Computed values

PdBr2 (Pnnm) was studied in HSE06, where its calculated band gap Eg equals 1.79 eV.
Within HSE06, NaHoO2 (R-3m) (remark: 4f levels left out) is found to have a calculated band gap Eg of 5.80 eV.
Within HSE06, MgGeF₆ (Fm3̄m, #225) is found to have a calculated band gap Eg of 8.37 eV.
Within r²SCAN+D4, PCl9 (P4/nmm) is found to have a calculated band gap Eg of 2.40 eV.
Within DD-r²SCANH with spin-orbit coupling, Cs₂Mg(CO₃)₂ (R3̄m, #166) is found to have a calculated band gap Eg of 8.30 eV.
Within r²SCAN+rVV10, Cs₂AuOBr (C222₁, #20) is found to have a calculated band gap Eg of 1.84 eV.
Within HSE06, Li₃TlO₃ (P3̄1m, #162) is found to have a calculated band gap Eg of 2.89 eV.
CaCuOBr (R3̄m, #166) was studied in HSE06, where its calculated band gap Eg equals 3.44 eV.
Lu₃O₄I (Cmcm, #63) was studied in r2SCAN, where its calculated band gap Eg equals 4.36 eV.
Within HSE06+D3, LiAuBr₄ (C2/c, #15) is found to have a calculated band gap Eg of 1.87 eV.
Within PBE, B2 TiZn (Pm3̄m, #221) is found to have a calculated band gap Eg of 0.00 eV.
Within evGW0, MgH(BH₄) (P2₁2₁2₁, #19) is found to have a calculated band gap Eg of 9.63 eV.
Within HSE06, AgTeI (P4₁, #76) is found to have a calculated band gap Eg of 1.45 eV.
Within HSE06, Cs3KCdSe3 (P31c) is found to have a calculated band gap Eg of 2.70 eV.
Ba₄CrF₁₀ (I4, #79) was studied in r²SCAN+U, where its calculated band gap Eg equals 3.91 eV.
Within GW (G0W0@r²SCAN), BaB₂S₄ (Cc, #9) (start: r²SCAN) is found to have a calculated band gap Eg of 4.39 eV.